According to HSE06 ΔSCF on r2SCAN geometries, interstitial H complexed with a Li-on-Ga substitution in GaN (charge -1, atom: Ga with 4 N at 1.91 to 1.97 Å and 1 Li at 2.66 Å, 2.7 Å from the defect) (remark: such values missed their lab check, which had only other elements) has a Ga 2p XPS chemical shift relative to the defect-free host of -0.57 eV.
According to HSE06 ΔSCF, a Ga atom (bonded to 5 O at 1.85 to 2.20 Å; 3.3 Å from the defect's centre; 4.1 Å into the amorphous InGaZnO4 from the interface) at interstitial H (charge +1; 6.8 Å into the amorphous InGaZnO4 from the interface) in a stack of a-HfO₂/a-InGaZnO₄ stack (remark: atoms' shifts narrowly missed their lab check; one small model of the interface) has a Ga 2p XPS peak shift toward higher binding energy from the average position inside the amorphous InGaZnO₄ before the defect is introduced of 0.62 eV.
According to r2SCAN ΔSCF, a Ga atom (with a share of the trapped electrons; neighbours O at 1.81, 1.85 and 2.02 Å; nearest metal Ga at 2.40 Å; 1.7 Å from the defect) at an O vacancy with one H 2.3 Å away (charge -1; as H on metal; the missing O was bonded to 3 Ga; the metals nearest to the vacant site are Ga at 1.0 Å, Ga at 1.7 Å, Ga at 3.0 Å, Ga at 3.5 Å and Ga at 3.6 Å) in amorphous Ga₂O₃ (remark: not checked against measurements; a learned potential made the glass; metals trap two of the electrons; includes a lasting rearrangement of the glass; without the cell's charged background, about 0.2 eV higher per unit of positive charge) has an E_B(Ga 2p) − ⟨E_B(Ga 2p, defect-free film)⟩ of -0.64 eV.
At the HSE06 ΔSCF on r2SCAN geometries level, a Ga atom (neighbours O at 1.83, 1.89, 1.95 and 2.08 Å; H at 1.79 Å; nearest metal In at 3.06 Å; 1.79 Å from the defect) at an O vacancy holding one H (charge +1; as H on metal; the missing O was bonded to 1 In, 1 Ga and 1 Zn; nearest metals Ga at 1.8 Å, In at 2.1 Å, Zn at 2.3 Å, Ga at 3.1 Å and In at 3.7 Å) in a-InGaZnO (In:Ga:Zn = 3:2:1) (remark: not checked against measurements; a learned potential made the glass; without the cell's charged background, about 0.2 eV higher per unit of positive charge) shows an E_B(Ga 2p) − ⟨E_B(Ga 2p, defect-free film)⟩ of 0.45 eV.
According to r2SCAN ΔSCF, a Ga atom (with a share of the trapped electrons; neighbours O at 1.86, 1.87 and 1.91 Å; nearest metal Ga at 2.40 Å; 2.39 Å from the defect) at interstitial H (charge -1; as a hydroxyl; nearest metals Ga at 2.3 Å, Ga at 2.4 Å, Ga at 2.4 Å, Zn at 2.7 Å and Ga at 3.1 Å) in amorphous Ga-Zn-O with Ga:Zn = 5:1 (remark: not checked against measurements; a learned potential made the glass; metals trap two of the electrons; includes a lasting rearrangement of the glass; without the cell's charged background, about 0.2 eV higher per unit of positive charge) has an E_B(Ga 2p) − ⟨E_B(Ga 2p, defect-free film)⟩ of -0.87 eV.
At the HSE06 ΔSCF on r2SCAN geometries level, interstitial H complexed with antisite Ga on the As sublattice in GaAs (charge -1, atom: Ga with 1 H at 1.67 Å and 4 Ga at 2.35 to 3.00 Å, part of the defect) (remark: such values missed their lab check, which had only other elements; one k-point can split like atoms by about 0.3 eV) shows a Ga 2p XPS chemical shift relative to the defect-free host of -1.46 eV.
According to PBEsol ΔSCF on r2SCAN geometries, a Ru-on-Ga substitution in GaP (charge +1, atom: Ga with 4 P at 2.35 to 2.41 Å, 3.8 Å from the defect) (remark: such values missed their lab check, which had only other elements; one k-point can split like atoms by about 0.3 eV) has a Ga 2p XPS chemical shift relative to the defect-free host of 0.18 eV.
According to LAK ΔSCF on r2SCAN geometries, a Ga atom (with a share of the trapped electrons; neighbours O at 1.86, 1.87 and 1.97 Å; nearest metal Ga at 2.39 Å; 2.34 Å from the defect) at interstitial H (charge -1; as a hydroxyl; nearest metals Ga at 2.3 Å, Zn at 2.5 Å, In at 2.6 Å, Ga at 3.1 Å and In at 3.1 Å) in a-InGaZnO (In:Ga:Zn = 2:3:1) (remark: not checked against measurements; a learned potential made the glass; metals trap two of the electrons, and in HSE06 such forms are almost never as stable as charge +1; includes a lasting rearrangement of the glass; without the cell's charged background, about 0.2 eV higher per unit of positive charge) has an E_B(Ga 2p) − ⟨E_B(Ga 2p, defect-free film)⟩ of -0.49 eV.